First-principles data

When a substitutional germanium impurity at the boron site in LiTCB (LiBC4N4) [P-43m, cubic] (1 out of 4) is calculated with DFT (r2SCAN), the a is 5.576 Å, the mean distance between the dopant and its 4 nearest neighbours is 1.893 Å and the volume change per atom is 4.806 %.
When a neutral Ru vacancy (site 2 of 3) in WMoRu4Ir2 [Amm2] (32-atom cell) is calculated with DFT (PBEsol), the mean density of states in a window of roughly ±0.4 eV centred on E_F is 0.735 states/eV per atom.
When La4Ga3Sn [Pmm2, orthorhombic] is calculated with r2SCAN+D3(BJ)-ATM, the mean density of states in a window of roughly ±0.4 eV centred on E_F is 0.856 states/eV per atom.
When the SrAgCu(11-20) surface [P-6m2, hexagonal] (slab thickness = 13.4 Å) is calculated with WC, the electron work function is 3.2 eV.
When AgAuSn2Sb2 [P-4m2, tetragonal] is calculated with DFT (PBEsol), the mass density is 8.538 g cm⁻³, the nearest-neighbor distance averaged over all atoms is 2.908 Å, the mean interatomic distance between silver and its 8 nearest neighbouring atoms is 2.929 Å and the mean interatomic distance between gold and its 8 nearest neighbouring atoms is 2.905 Å.
We ran DFT (r2SCAN) on half-Heusler ErPdBi and found that its mean density of states in a window of roughly ±0.4 eV centred on E_F is 1.483 states/eV per atom, its spin polarization P close to the Fermi level is -92.13 % and its largest atomic spin magnetic moment is 2.812 μ_B.
When TiAg2Al9 [P4/mmm, tetragonal] is calculated with AM05, the mean density of states in a window of roughly ±0.4 eV centred on E_F is 0.419 states/eV per atom.
When a film, in (10-10) orientation, of Y3Ni2CuAl3 (slab thickness of about 12 Å, surface indexed in the ordered cell) is calculated with hybrid DFT (HSE06), the calculated band gap is 0.0 eV.
When a neutral vacant silicon site (site 2 of 3) in Ca2Ni3ZnSi4 [P-4m2, tetragonal] (periodic cell with 30 atoms) is calculated with DFT (r2SCAN), the mean density of states in a window of roughly ±0.4 eV centred on E_F is 0.471 states/eV per atom.
We ran HISS+SOC on Sb2OSSe [C2/m, monoclinic] and found that its calculated minimum direct band gap is 1.851 eV.
We ran optPBE-vdW on the (100) surface of PtNiGa [C2/m] (12.0 Å film) and found that its mean density of states in a window of roughly ±0.2 eV centred on E_F is 0.639 states/eV per atom.
When Ru3Ir [P6_3/mmc, hexagonal] is calculated with hybrid DFT (HSE06), the mean density of states in a window of roughly ±0.4 eV centred on E_F is 0.650 states/eV per atom.